Relaxed structures from a DFT study of a Se vacancy near the interface of amorphous Al2O3 on monolayer WSe2

They can include metastable forms and reference structures, such as a clean host or a free molecule. Learned potentials proposed many of the starting structures, and made any amorphous part.

A periodic cell (Al128H16O200Se63W32), relaxed in HSE06+D3(BJ):
439
Lattice="13.1978 11.4296 0 -13.1978 11.4296 0 0 0 19.3007" pbc="T T T"
Se 0.69 0.885 1.646
Se -4.28 3.727 1.64
Se -5.908 6.566 1.587
Se 2.368 9.337 1.637
Se 5.562 9.339 1.626
Se -4.258 9.448 1.601
Se -0.949 9.427 1.637
Se 8.89 9.419 1.623
Se -10.889 9.456 1.585
Se -7.577 9.458 1.573
Se -9.23 12.347 1.625
Se -5.931 12.334 1.613
Se -2.62 12.303 1.641
Se 0.692 12.257 1.64
Se 3.966 12.273 1.596
Se 7.263 12.276 1.607
Se 10.565 12.302 1.64
Se 2.31 15.136 1.601
Se 5.623 15.133 1.601
Se 0.644 18.008 1.618
Se 3.969 17.99 1.568
Se -0.999 20.884 1.617
Se -0.979 3.762 1.68
Se 2.369 3.813 1.663
Se -2.599 6.597 1.654
Se 0.762 6.569 1.675
Se 7.171 6.559 1.653
Se -7.628 15.239 1.668
Se -4.297 15.171 1.652
Se -0.998 15.18 1.676
Se -2.66 18.026 1.657
W -9.229 8.476 3.21
W -5.933 8.484 3.224
W 2.326 17.048 3.241
W 5.622 17.054 3.237
W 0.667 19.928 3.25
W -2.637 2.777 3.297
W 0.69 2.801 3.301
W -4.275 5.634 3.279
W -0.963 5.643 3.319
W 3.97 8.332 3.314
W -2.619 8.497 3.284
W 0.703 8.47 3.301
W 7.227 8.459 3.28
W -4.29 11.348 3.266
W -0.965 11.332 3.288
W 2.349 11.309 3.267
W 5.603 11.318 3.253
W 8.9 11.331 3.271
W -10.862 11.351 3.265
W -7.58 11.359 3.251
W 12.224 11.351 3.282
W -9.233 14.24 3.315
W -5.942 14.223 3.295
W -2.643 14.207 3.301
W 0.681 14.192 3.281
W 3.964 14.188 3.254
W 7.263 14.187 3.27
W -4.309 17.063 3.303
W -0.997 17.076 3.304
W -2.643 19.927 3.286
W 2.432 5.678 3.354
W 5.517 5.682 3.357
Se 0.691 0.872 4.917
Se -4.3 3.724 4.937
Se -5.944 6.594 4.897
Se -2.636 6.601 4.944
Se -10.852 9.419 4.881
Se -7.596 9.427 4.866
Se -4.309 9.428 4.893
Se -0.966 9.438 4.941
Se 2.379 9.404 4.927
Se 5.566 9.415 4.914
Se 8.883 9.424 4.913
Se -9.218 12.294 4.929
Se -5.94 12.295 4.922
Se -2.639 12.284 4.929
Se 0.702 12.281 4.913
Se 3.979 12.287 4.912
Se 7.246 12.279 4.916
Se 10.553 12.285 4.928
Se -0.972 15.153 4.944
Se 2.331 15.156 4.918
Se 5.609 15.154 4.905
Se -2.648 18.032 4.948
Se 0.692 18.019 4.9
Se 3.975 18.009 4.878
Se -0.971 20.875 4.922
Se -0.978 3.726 4.955
Se 2.32 3.759 4.981
Se 0.711 6.563 4.954
Se 7.234 6.573 4.959
Se -7.577 15.183 4.971
Se -4.293 15.156 4.955
Se 3.973 6.573 5.083
H 1.387 18.899 7.038
H 1.4 7.517 7.054
H -11.496 11.157 7.123
H 1.692 11.202 7.152
H -3.659 6.239 7.44
H -3.659 17.67 7.449
H -5.764 8.514 7.748
O -0.861 12.033 7.694
O 12.337 12.034 7.695
H 7.438 8.513 7.762
O -6.243 9.353 7.806
O 6.958 9.352 7.816
O -3.493 10.28 7.776
O 9.705 10.281 7.78
O -11.724 10.543 7.826
O 1.474 10.556 7.83
O 1.395 2.237 7.924
O -3.749 5.434 7.948
O 1.396 13.659 7.924
O 1.324 7.62 8.012
O -3.752 16.862 7.95
O 1.318 19.032 7.994
O 4.215 7.502 8.133
Al -2.574 11.837 8.059
Al 10.624 11.837 8.061
O 4.212 18.927 8.112
O -6.338 6.118 8.15
O 6.857 6.115 8.156
O -4.099 12.571 8.231
O 9.099 12.572 8.231
O -1.18 6.031 8.35
O -6.584 11.881 8.325
O 6.613 11.88 8.324
O -6.135 14.816 8.327
O 7.065 14.817 8.325
O -1.186 17.459 8.349
O -1.532 3.26 8.361
O -1.064 8.983 8.363
Al -5.17 10.887 8.382
Al 8.029 10.889 8.385
O -8.918 13.364 8.4
O 4.281 13.363 8.4
O -1.533 14.688 8.361
O -1.065 20.412 8.362
Al -0.232 2.185 8.464
O 4.384 4.728 8.534
Al -7.893 8.929 8.493
Al 5.31 8.931 8.506
Al -0.232 13.614 8.464
O 4.385 16.155 8.53
O -8.978 10.302 8.607
O 4.221 10.302 8.614
Al -0.199 10.577 8.605
Al -0.199 22.005 8.601
Al -0.334 7.404 8.745
Al -7.829 14.724 8.707
Al 5.371 14.722 8.705
Al -0.337 18.831 8.739
Al -2.281 4.757 8.839
Al -5.263 4.957 8.822
Al -2.284 16.184 8.84
Al -5.265 16.384 8.826
Al 5.356 6.3 8.906
Al 5.355 17.729 8.895
Al -8.151 11.843 8.987
Al 5.048 11.843 8.989
Al 2.723 18.753 9.043
Al 2.726 7.327 9.062
Al -2.632 9.456 9.066
Al 10.566 9.455 9.068
Al -10.591 13.444 9.077
Al 2.608 13.444 9.079
Al -4.947 13.765 9.115
Al 8.254 13.769 9.114
Al -10.754 10.283 9.364
Al 2.443 10.285 9.37
O -3.892 3.706 9.545
O -3.894 15.133 9.546
O -1.847 11.037 9.652
O 11.351 11.037 9.653
O -7.289 8.008 9.825
O 5.92 8.006 9.834
O 2.306 5.844 9.877
O -3.43 8.21 9.898
O 2.307 17.273 9.869
O -3.433 19.639 9.898
O 0.722 10.085 10.036
O -10.496 11.909 10.013
O 2.703 11.911 10.017
O 0.722 21.517 10.033
O -4.831 10.472 10.112
O 8.366 10.473 10.114
O -0.053 1.731 10.231
Al 3.596 4.604 10.194
O 2.878 8.677 10.216
O -0.052 13.16 10.232
Al 3.597 16.035 10.19
O 2.876 20.102 10.203
O 2.464 3.183 10.428
O 2.465 14.615 10.427
O 0.115 7.417 10.488
O -7.926 14.799 10.528
O 5.275 14.798 10.526
O 0.116 18.846 10.481
O -5.471 13.156 10.648
O 7.73 13.157 10.646
O 4.908 17.33 10.646
O -5.611 5.01 10.665
O -2.564 5.5 10.662
O 4.905 5.901 10.652
O -8.109 12.047 10.729
O 5.09 12.048 10.731
O -5.613 16.438 10.669
O -2.567 16.928 10.662
Al 1.002 5.963 11.134
Al -4.668 8.952 11.128
Al 8.528 8.952 11.13
Al 1.003 17.393 11.127
Al -3.977 4.434 11.244
Al -1.253 12.146 11.152
Al 11.945 12.146 11.152
Al -3.977 15.861 11.246
O 0.051 4.443 11.268
Al -2.512 7.245 11.295
O 0.051 15.873 11.266
Al -2.514 18.674 11.294
Al -0.023 9.201 11.385
Al -4.647 11.701 11.448
Al 8.551 11.702 11.449
Al -0.023 20.63 11.38
Al 0.896 2.782 11.501
Al -7.457 7.648 11.498
Al 5.742 7.65 11.506
Al -7.062 13.223 11.541
Al 6.14 13.225 11.539
Al 0.897 14.212 11.5
Al -7.191 16.16 11.584
Al 6.009 16.161 11.58
O -1.742 8.844 11.719
Al -9.688 12.029 11.658
Al 3.512 12.03 11.661
O -2.968 12.347 11.658
O 10.23 12.348 11.658
O -1.742 20.273 11.715
O -4.125 7.442 11.983
Al 2.988 8.671 12.004
O -6.301 8.91 12.016
O 6.896 8.912 12.023
O -4.127 18.872 11.984
Al 2.987 20.097 11.993
O -2.772 3.466 12.164
Al -1.483 4.707 12.176
O -0.574 10.823 12.242
O -2.772 14.894 12.164
Al -1.483 16.137 12.175
O -0.575 22.252 12.241
O -9.603 10.35 12.394
O 3.598 10.353 12.4
O 2.007 6.187 12.497
O 1.307 8.856 12.547
O -4.129 10.078 12.489
O 9.07 10.078 12.491
O 7.054 11.848 12.549
O -11.34 12.427 12.533
O 1.858 12.428 12.535
O 2.008 17.616 12.491
O 1.307 20.284 12.541
O -0.654 1.832 12.641
O -6.773 6.344 12.631
O 6.426 6.343 12.636
O -8.828 7.781 12.62
O 4.37 7.781 12.627
O -6.146 11.843 12.55
O -0.655 13.262 12.642
O -6.611 14.695 12.635
O 6.588 14.697 12.633
O -1.538 6.457 12.66
O -1.539 17.887 12.658
O -8.903 13.302 12.791
O 4.294 13.304 12.793
O 4.509 4.749 13.016
O 4.509 16.18 13.012
O 1.786 3.442 13.059
O -4.477 5.092 13.116
Al -2.37 9.993 13.071
Al 10.829 9.993 13.07
O 1.786 14.872 13.057
O -4.476 16.519 13.117
Al -5.116 6.731 13.153
Al -2.614 13.341 13.219
Al 10.583 13.342 13.219
Al -5.114 18.159 13.156
Al 0.31 0.497 13.465
Al 0.31 11.927 13.466
Al -5.834 9.644 13.595
Al 7.366 9.642 13.6
Al 2.631 5.089 13.712
Al 2.63 16.52 13.708
O -0.983 4.27 13.828
Al 4.989 6.448 13.794
O -4.477 13.618 13.773
O 8.721 13.619 13.774
O -0.983 15.7 13.827
Al 4.988 17.879 13.789
Al -10.468 13.381 13.877
Al 2.73 13.382 13.878
Al -8.011 14.625 13.901
Al 5.186 14.626 13.899
Al -5.268 15.175 13.868
Al 7.931 15.177 13.868
O -2.394 11.501 14.043
O 10.805 11.501 14.042
Al -9.254 10.378 14.121
Al 3.945 10.38 14.127
Al -5.698 12.419 14.132
Al 7.5 12.42 14.132
Al -1.393 7.063 14.285
O -5.313 8.024 14.339
O 7.887 8.022 14.342
Al 1.179 8.967 14.283
Al -1.393 18.492 14.283
Al 1.18 20.396 14.277
Al 0.481 3.541 14.367
O -2.222 8.683 14.372
Al 0.481 14.971 14.366
O -2.222 20.112 14.37
O -7.624 9.961 14.601
O 5.575 9.96 14.606
O 0.494 10.544 14.693
O 0.495 21.972 14.69
O 0.934 1.853 14.842
O 3.566 6.177 14.825
O -10.318 9.099 14.824
O 2.88 9.101 14.828
O -5.276 10.863 14.781
O 7.922 10.864 14.781
O -9.874 11.885 14.848
O 0.934 13.283 14.842
O -6.649 15.724 14.84
O 6.548 15.725 14.839
O 3.565 17.608 14.821
O 3.657 3.194 14.937
O 0.21 7.643 14.932
O 3.325 11.887 14.851
O -7.063 13.228 14.913
O 6.135 13.229 14.913
O 3.657 14.626 14.936
O 0.211 19.072 14.927
O -2.217 2.311 14.976
O 1.409 4.893 15.03
O -2.217 13.741 14.976
O 1.408 16.324 15.027
Al -1.984 4.053 15.318
Al -1.984 15.483 15.318
O -7.352 6.94 15.429
O 5.848 6.938 15.434
O -2.092 5.939 15.47
O -2.092 17.369 15.469
Al -2.56 12.071 15.722
Al 10.638 12.07 15.721
O -3.775 4.173 15.918
O -3.772 15.602 15.923
Al -5.632 7.634 16.073
Al 7.568 7.633 16.078
Al -2.629 8.939 16.112
Al -2.628 20.368 16.11
O -0.386 3.599 16.239
O -0.385 15.029 16.239
Al 4.406 6.427 16.33
Al 4.406 17.858 16.325
Al -7.426 10.153 16.374
Al 5.772 10.152 16.379
O -4.232 12.624 16.403
O 8.966 12.623 16.403
O -3.785 7.7 16.511
O -3.271 10.469 16.528
O 9.927 10.468 16.527
Al 0.201 10.568 16.515
Al -4.959 10.908 16.528
Al 8.239 10.908 16.529
O -0.952 11.937 16.524
O 12.246 11.936 16.522
Al -6.567 16.126 16.536
Al 6.631 16.126 16.535
O -3.783 19.129 16.514
Al 0.202 21.997 16.512
Al 0.269 1.839 16.635
Al -10.16 8.964 16.637
Al 3.037 8.964 16.641
Al -9.984 11.955 16.616
Al 3.214 11.957 16.619
Al 0.269 13.269 16.635
Al 3.631 3.486 16.695
Al 0.898 4.813 16.704
Al -3.54 5.928 16.658
Al -7.111 13.195 16.683
Al 6.087 13.195 16.683
Al 3.633 14.918 16.694
Al 0.9 16.243 16.701
Al -3.537 17.357 16.661
Al 0.193 19.234 16.747
Al 0.192 7.804 16.752
O -6.019 9.216 16.804
O 7.18 9.216 16.805
O -5.426 5.977 16.854
O -1.038 9.068 16.874
O -9.125 10.392 16.936
O 4.072 10.393 16.939
O -5.424 17.405 16.858
O -1.037 20.497 16.871
O 4.861 4.792 16.973
O 1.35 9.168 16.979
Al -4.222 14.246 17.004
Al 8.976 14.246 17
O 4.861 16.225 16.973
O 1.351 20.598 16.977
O -6.598 11.581 17.066
O 6.6 11.582 17.067
O -11.687 11.932 17.056
O 1.511 11.933 17.058
O -8.863 13.302 17.138
O 4.336 13.304 17.139
O -6.037 14.531 17.235
O 7.161 14.532 17.234
O 3.757 7.611 17.333
O 3.757 19.04 17.331
O 2.054 3.659 17.353
O 2.057 15.092 17.351
O 0.387 17.701 17.447
O 0.384 6.27 17.451
O -2.723 5.476 18.148
O -2.715 16.906 18.148
O -2.968 2.859 18.215
H -1.822 5.8 18.217
O -2.971 14.287 18.223
H -1.812 17.227 18.214
H -1.406 2.354 18.343
O -0.415 2.15 18.384
H -2.789 3.815 18.384
O -0.408 13.58 18.387
H -1.398 13.782 18.351
H -2.788 15.243 18.389
H -0.011 2.833 18.928
H -0.001 14.263 18.93

A periodic cell (Al128H16O200Se63W32, charge -1, net moment 1 μB), relaxed in HSE06+D3(BJ):
439
Lattice="13.1978 11.4296 0 -13.1978 11.4296 0 0 0 19.3007" pbc="T T T"
Se -6.097 6.394 1.612
Se -7.76 9.287 1.607
Se -4.449 9.28 1.631
Se 3.793 12.081 1.623
Se 7.088 12.093 1.639
Se -9.406 12.179 1.65
Se 2.13 14.957 1.623
Se 5.445 14.952 1.624
Se 0.466 17.832 1.631
Se 3.787 17.817 1.591
Se -1.171 20.711 1.638
Se 2.134 20.708 1.613
Se 0.513 0.715 1.664
Se -1.161 3.594 1.713
Se 2.174 3.669 1.704
Se -2.791 6.427 1.687
Se 0.551 6.405 1.686
Se 7.022 6.407 1.672
Se 2.189 9.134 1.675
Se 5.396 9.145 1.661
Se -1.134 9.25 1.662
Se 8.723 9.255 1.655
Se -2.804 12.137 1.698
Se 0.515 12.073 1.657
Se 10.392 12.135 1.666
Se -6.113 12.166 1.651
Se -4.476 15.004 1.688
Se -1.18 15.008 1.702
Se 8.737 14.979 1.661
Se -7.787 15.099 1.722
Se -2.834 17.856 1.69
W -9.408 8.295 3.241
W -2.817 2.61 3.323
W 0.506 2.625 3.328
W -4.468 5.458 3.302
W -1.15 5.479 3.35
W 3.803 8.109 3.334
W -6.118 8.308 3.256
W -2.81 8.332 3.311
W 0.496 8.28 3.335
W 7.08 8.289 3.32
W -1.125 11.146 3.315
W 2.171 11.128 3.293
W 5.428 11.133 3.285
W -11.039 11.178 3.287
W -7.763 11.187 3.286
W -4.491 11.165 3.308
W 8.734 11.161 3.305
W 12.056 11.179 3.304
W -6.111 14.049 3.339
W 0.499 14.011 3.3
W 3.786 14.004 3.273
W 7.086 14.01 3.295
W -9.415 14.068 3.336
W -2.818 14.063 3.339
W -4.479 16.9 3.34
W -1.16 16.905 3.326
W 2.141 16.876 3.261
W 5.435 16.875 3.259
W 0.488 19.743 3.271
W -2.81 19.762 3.312
W 2.163 5.536 3.412
W 5.413 5.558 3.413
Se 0.52 0.7 4.936
Se -6.134 6.412 4.921
Se -4.497 9.242 4.928
Se 2.2 9.209 4.941
Se 5.388 9.225 4.941
Se -7.78 9.251 4.901
Se -2.805 12.115 4.929
Se 0.538 12.105 4.934
Se 3.802 12.106 4.935
Se 7.071 12.102 4.943
Se 2.153 14.979 4.932
Se 5.427 14.974 4.926
Se 0.515 17.84 4.935
Se 3.789 17.826 4.905
Se -1.138 20.703 4.945
Se 2.161 20.67 4.902
Se -1.159 3.555 4.98
Se 2.139 3.57 5.005
Se -2.831 6.43 4.963
Se 0.477 6.398 5.027
Se 7.1 6.422 5.019
Se -1.154 9.258 4.972
Se 8.729 9.261 4.952
Se -9.404 12.131 4.954
Se -6.132 12.124 4.962
Se 10.392 12.122 4.953
Se -7.761 15.004 5
Se -4.471 14.998 4.996
Se -1.133 14.991 4.972
Se 8.717 14.982 4.964
Se -2.806 17.867 4.969
Se 3.783 6.367 5.114
H 1.434 8.187 7.149
H -11.481 11.199 7.132
H 1.466 19.55 7.115
H 1.627 11.323 7.223
H -3.647 6.27 7.449
H -3.673 17.715 7.445
Al -2.686 11.87 7.451
H -5.747 8.534 7.735
H 7.446 8.565 7.734
O -3.487 10.286 7.719
O -0.964 12.047 7.716
O 12.337 12.081 7.697
O -6.223 9.374 7.809
O 6.959 9.396 7.821
O 9.705 10.306 7.774
O -11.712 10.577 7.829
O 1.405 2.241 7.931
O 1.434 10.62 7.853
O 1.355 13.589 7.92
O -3.737 5.473 7.97
O 1.33 7.727 7.993
Al 10.622 11.864 8.033
O -3.746 16.91 7.956
O 1.351 19.128 7.976
O 4.225 7.521 8.108
O -4.096 12.594 8.092
O 4.231 18.954 8.094
O -6.324 6.15 8.161
O 6.862 6.127 8.166
O 9.101 12.6 8.231
O -1.16 6.077 8.336
O -1.063 9.042 8.323
O -6.57 11.886 8.348
O 6.615 11.922 8.339
O -6.102 14.831 8.3
O -1.473 14.798 8.318
O 7.069 14.845 8.323
O -1.19 17.553 8.338
O -1.039 20.475 8.349
O -1.509 3.31 8.383
Al -5.15 10.905 8.373
Al 8.03 10.924 8.386
O -8.897 13.379 8.39
O 4.269 13.384 8.394
Al -0.222 2.223 8.47
O 4.392 4.733 8.52
Al -7.878 8.954 8.479
Al 5.309 8.952 8.49
Al -0.281 13.619 8.468
O 4.396 16.176 8.512
O -8.968 10.324 8.602
O 4.22 10.325 8.6
Al -0.189 22.068 8.616
Al -0.341 7.474 8.714
Al -0.239 10.629 8.687
Al -7.8 14.738 8.686
Al 5.373 14.737 8.697
Al -0.304 18.9 8.715
Al -2.254 4.81 8.843
Al -5.253 4.98 8.826
Al -2.257 16.255 8.821
Al -5.251 16.399 8.819
Al 5.355 6.318 8.895
Al 5.362 17.752 8.892
Al 2.727 7.375 9.02
Al -8.142 11.861 8.992
Al 5.041 11.866 8.986
Al 2.743 18.797 9.024
Al 10.583 9.491 9.056
Al -2.604 9.583 9.086
Al -10.565 13.471 9.069
Al 2.59 13.453 9.067
Al -4.886 13.78 9.051
Al 8.255 13.795 9.116
Al -10.738 10.316 9.372
Al 2.443 10.309 9.37
O -3.889 3.73 9.546
O -3.857 15.152 9.519
O 11.36 11.072 9.649
O 2.273 5.887 9.807
O -7.294 8.034 9.823
O 5.91 8.02 9.825
O -1.708 10.952 9.813
O 2.298 17.311 9.82
O -3.332 8.275 9.915
O -3.409 19.674 9.889
O -10.461 11.942 10.014
O 2.72 11.934 10.022
O 0.74 21.564 10.04
Al 3.563 4.661 10.149
O 0.769 10.086 10.062
O -4.736 10.493 10.088
O 8.38 10.504 10.113
O -0.036 1.75 10.232
O 2.916 8.693 10.206
O -0.058 13.185 10.231
Al 3.586 16.067 10.156
O 2.897 20.133 10.202
O 2.484 3.22 10.413
O 2.452 14.65 10.394
O 0.079 7.44 10.477
O -7.844 14.778 10.501
O 5.285 14.811 10.517
O 0.139 18.888 10.465
O 4.893 5.892 10.634
O -5.391 13.161 10.592
O 4.899 17.342 10.634
O -5.603 5.037 10.666
O -2.538 5.522 10.66
O -8.073 12.065 10.735
O 5.105 12.059 10.729
O 7.74 13.181 10.65
O -5.586 16.446 10.659
O -2.548 16.959 10.651
Al 0.992 5.994 11.098
Al -4.591 8.973 11.125
Al 8.555 8.984 11.124
Al 1.018 17.428 11.103
Al -3.959 4.462 11.238
Al -1.232 12.13 11.151
Al 11.955 12.173 11.151
Al -3.948 15.872 11.22
O 0.064 4.46 11.257
Al -2.446 7.276 11.295
O 0.064 15.913 11.258
Al -2.494 18.704 11.28
Al -0.01 9.241 11.406
Al -4.582 11.726 11.431
Al 8.565 11.731 11.448
Al -0.003 20.658 11.377
Al 0.913 2.803 11.498
Al -7.419 7.698 11.498
Al 5.765 7.692 11.502
Al 6.143 13.247 11.536
Al -6.982 13.254 11.474
Al 0.886 14.245 11.489
Al -7.18 16.166 11.557
Al 6.009 16.183 11.567
Al 3.531 12.041 11.662
Al -9.655 12.063 11.661
O -2.929 12.379 11.684
O 10.244 12.371 11.663
O -1.722 20.3 11.709
O -1.693 8.844 11.823
O -4.084 7.45 11.963
Al 3.01 8.686 11.99
O -6.244 8.943 11.996
O 6.92 8.947 12.01
O -4.107 18.9 11.971
Al 3.011 20.125 11.988
O -2.76 3.486 12.16
Al -1.466 4.721 12.175
O -2.745 14.923 12.158
Al -1.466 16.172 12.172
O -0.564 22.276 12.242
O -0.529 10.851 12.288
O 2.044 6.181 12.437
O -9.58 10.379 12.388
O 3.627 10.364 12.397
O -4.084 10.098 12.494
O 9.093 10.104 12.489
O -6.085 11.882 12.515
O -11.329 12.451 12.524
O 2.049 17.634 12.454
O 1.331 20.309 12.536
O -0.642 1.856 12.64
O -6.749 6.38 12.615
O 6.448 6.368 12.603
O -8.796 7.819 12.614
O 4.393 7.798 12.618
O 1.336 8.86 12.552
O 7.07 11.865 12.552
O 1.901 12.431 12.55
O -0.602 13.302 12.649
O -6.578 14.702 12.615
O 6.606 14.721 12.625
O -1.516 17.921 12.647
O -1.511 6.461 12.672
O -8.909 13.329 12.794
O 4.328 13.326 12.785
O 1.801 3.463 13.05
O 4.545 4.759 12.998
O 1.812 14.891 13.038
O 4.539 16.206 13.008
O -4.457 5.113 13.11
Al -5.085 6.753 13.134
Al -2.327 10.014 13.109
Al 10.855 10.024 13.065
O -4.452 16.547 13.111
Al -5.094 18.181 13.139
Al -2.577 13.373 13.224
Al 10.601 13.367 13.222
Al 0.327 0.523 13.461
Al 0.352 11.956 13.478
Al -5.766 9.668 13.579
Al 7.392 9.672 13.592
Al 2.649 5.107 13.684
Al 2.658 16.544 13.686
O -0.968 4.278 13.824
Al 5.017 6.455 13.771
O 8.741 13.642 13.772
O -4.443 13.651 13.78
Al -5.249 15.199 13.844
O -0.959 15.735 13.822
Al 5.015 17.91 13.777
Al -10.454 13.403 13.874
Al 2.763 13.404 13.874
Al -7.993 14.629 13.876
Al 5.215 14.651 13.896
Al 7.947 15.198 13.851
O 10.83 11.527 14.047
Al -9.223 10.405 14.112
Al 3.973 10.398 14.123
O -2.361 11.529 14.064
Al -5.668 12.448 14.107
Al 7.522 12.442 14.131
Al -1.371 7.096 14.288
O -5.272 8.044 14.327
O 7.908 8.046 14.326
Al 1.208 8.997 14.285
Al 0.505 14.99 14.346
Al -1.366 18.524 14.273
Al 1.209 20.429 14.272
Al 0.501 3.565 14.363
O -2.204 8.707 14.412
O -2.194 20.143 14.364
O -7.589 9.993 14.585
O 5.605 9.982 14.6
O 0.534 10.574 14.712
O 0.521 22.002 14.686
O 0.961 1.879 14.838
O 3.588 6.195 14.796
O -10.288 9.124 14.813
O 2.909 9.124 14.83
O -5.24 10.897 14.769
O 7.952 10.888 14.78
O -9.852 11.905 14.843
O 0.978 13.313 14.846
O -6.625 15.74 14.822
O 6.574 15.747 14.834
O 3.589 17.636 14.805
O 3.679 3.216 14.925
O 0.235 7.676 14.936
O 3.366 11.909 14.851
O -7.039 13.243 14.893
O 6.161 13.253 14.913
O 3.687 14.648 14.928
O 0.241 19.102 14.915
O -2.2 2.336 14.978
O 1.427 4.926 15.01
O -2.178 13.773 14.976
O 1.435 16.347 15.003
Al -1.961 4.077 15.32
Al -1.95 15.515 15.321
O 5.874 6.947 15.41
O -7.325 6.971 15.412
O -2.067 5.963 15.468
O -2.058 17.404 15.462
Al -2.52 12.107 15.737
Al 10.671 12.099 15.727
O -3.744 4.198 15.931
O -3.726 15.633 15.935
Al -5.599 7.66 16.064
Al 7.597 7.655 16.062
Al -2.598 8.966 16.146
Al -2.597 20.396 16.105
O -0.36 3.625 16.232
O -0.353 15.059 16.233
Al 4.428 6.445 16.303
Al 4.435 17.882 16.309
Al -7.391 10.182 16.355
Al 5.803 10.174 16.373
O 8.995 12.648 16.408
O -4.192 12.657 16.411
O -3.758 7.725 16.529
O -3.24 10.5 16.544
O 9.96 10.495 16.529
Al 0.239 10.601 16.529
Al -4.924 10.945 16.519
Al 8.271 10.932 16.527
O -0.911 11.976 16.538
O 12.283 11.974 16.526
Al 6.663 16.146 16.529
Al -6.541 16.153 16.515
O -3.755 19.157 16.5
Al 0.235 22.031 16.509
Al 0.318 1.875 16.639
Al -10.127 8.988 16.626
Al 3.069 8.988 16.642
Al -9.948 11.976 16.61
Al 3.253 11.978 16.618
Al 0.32 13.307 16.637
Al 3.659 3.505 16.68
Al 0.925 4.838 16.689
Al -3.509 5.951 16.66
Al -7.078 13.223 16.665
Al 6.12 13.218 16.683
Al 3.665 14.94 16.685
Al 0.933 16.271 16.681
Al -3.503 17.386 16.655
Al 0.226 19.264 16.735
O -5.401 6.003 16.843
Al 0.227 7.835 16.758
O -5.987 9.244 16.786
O 7.209 9.235 16.795
O -5.394 17.429 16.838
O -1.002 9.098 16.898
O -9.089 10.413 16.924
O 4.108 10.414 16.939
O -1.004 20.525 16.863
O 4.884 4.814 16.953
O 1.385 9.197 16.989
Al -4.187 14.279 17.012
Al 9.01 14.27 17.011
O 4.89 16.25 16.96
O 1.384 20.627 16.963
O -6.565 11.61 17.051
O 6.63 11.603 17.063
O -11.65 11.955 17.052
O 1.553 11.962 17.062
O -8.829 13.325 17.125
O 4.37 13.33 17.137
O -6.008 14.56 17.217
O 7.191 14.556 17.234
O 2.072 3.66 17.32
O 3.79 7.626 17.313
O 2.085 15.112 17.331
O 3.785 19.06 17.318
O 0.426 6.296 17.44
O 0.434 17.731 17.429
O -2.686 5.495 18.142
O -2.672 16.943 18.137
O -2.935 2.875 18.227
H -1.792 5.833 18.234
O -2.942 14.317 18.238
H -1.775 17.277 18.217
O -0.342 2.186 18.391
H -1.328 2.391 18.373
H -2.755 3.83 18.399
O -0.332 13.623 18.394
H -1.317 13.83 18.379
H -2.757 15.27 18.404
H 0.086 2.833 18.962
H 0.101 14.277 18.952
